Calculated properties

1. tetragonal ordered Sr₀.₈Ca₀.₂O [I4/m, no. 87], ion: H, by: interstitial, directions: 1: a search for hops corrected in HSE06 (with a learned potential, which alone relaxed some or all structures) hydrogen interstitial migration energy along the most favorable pathway (HSE06) 0.54 eV
2. orthorhombic ordered SnSe₀.₇₅S₀.₂₅ [Pmn2₁, no. 31]: HSE06 ΔHf -0.39 eV/atom
3. C15 HfFe₂ [Fd-3m, no. 227], (311) surface: r2SCAN vacuum work function 3.99 eV
4. orthorhombic K₂Pd₃S₄ [Fddd, no. 70]: r2SCAN+rVV10 calculated VBM–CBM gap 1.32 eV
5. iridarsenite (iridium diarsenide), H in an interstitial position (Hᵢ): the study of a defect (r2SCAN, against HSE06's band edges) formation energy of the defect with the Fermi level at mid-gap, under growth conditions that favour it 1.75 eV
6. orthorhombic FeIrO₄ [Cmmm, no. 65]: r2SCANh calculated VBM–CBM gap 0.78 eV
7. Ho2SiI2 [R-3m]: r2SCAN+D4 (remark: 4f moments left out) magnetization M 0.00 μ_B/atom
8. tetragonal Pt₅Cd [P4/mmm, no. 123]: r2SCAN (remark: the magnetic order is undecided) magnetization M 0.00 μ_B/atom
9. orthorhombic Ti₃Cu₄Ga₄ [Immm, no. 71]: r2SCAN modulus of rigidity 60 GPa, modulus of elasticity 156 GPa
10. orthorhombic LaFeAl₄ [Pmma, no. 51]: r2SCAN magnetization M 0.00 μ_B/atom
11. tetragonal MnTaO₄ [I4₁md, no. 109]: r2SCAN calculated VBM–CBM gap 1.00 eV
12. tetragonal Cu₃₂Cd₁₅FeO₆₄ [I-4, no. 82]: r2SCAN+U average volume per atom 10.6 Å3/atom
13. tetragonal Mg₅Ag₃ [I4/mcm, no. 140]: PBEsol ρ_calc 4.85 g cm⁻³, energy above the convex hull of competing phases 14 meV/atom, electronic density of states at the Fermi level N(EF) 0.19 per eV per atom
14. monoclinic TiV₂O₅ [C2/c, no. 15]: r2SCAN+U (remark: the magnetic order is undecided) largest site-resolved magnetic moment 1.46 μB, μ0M 0.55 T, energy change from FM to the most stable non-FM ordering 1 meV per magnetic atom
15. rhombohedral SrSn₃Se₄ [R-3m, no. 166], (01-18) surface: r2SCAN+rVV10 E_vac − E_VBM (semilocal DFT) 3.76 eV, electron affinity Eea calculated with a semilocal XC functional 3.48 eV
16. hexagonal Ta₃GaC₂ [P6₃/mmc, no. 194], (20-21) surface: r2SCAN surface formation energy 2.33 J/m2